Simulation summary

| compound | system | theory | remark | ¹¹⁵In NMR quadrupolar coupling parameter C_Q [MHz] |
|---|---|---|---|---|
| a-InGaZnO₄ at a low density of 5.24 g/cm³ | In atom (bonded to 5 O; 3.87 Å from the defect) at interstitial H (charge +1; as a hydroxyl; nearest metals In at 2.6 Å, Zn at 2.7 Å, Zn at 2.7 Å, Zn at 2.7 Å and Ga at 3.3 Å) | HSE06 on r²SCAN geometries | such values missed their lab check, which had only other elements; a learned potential made the glass | -251 |
| a-In–Ga–Zn–O with cation ratio In:Ga:Zn = 3:1:1 | In atom (bonded to 5 O; to 6 O without the defect; 3.11 Å from the defect) at an O vacancy holding one H (charge +1; as H on metal; the missing O was bonded to 2 In and 2 Zn; nearest metals Zn at 1.8 Å, In at 2.2 Å, Zn at 2.6 Å, In at 3.1 Å and Ga at 3.1 Å) | HSE06 on r²SCAN geometries | such values missed their lab check, which had only other elements; a learned potential made the glass | 270 |